Computed values

The removal of one surface atom as SiF4(g) on monolayer F-terminated Si(111) (one F per top Si atom) after uptake of a further 5.2 F atoms per nm² (1.15 nm² supercell) was studied in rev-vdW-DF2//r2SCAN+rVV10 (remark: not checked against measurements; a rebuilt layer, which a real surface needn't reach; an upper bound), where its removal energy of the most easily removed site found, with surface species providing any ligands equals 1.69 eV.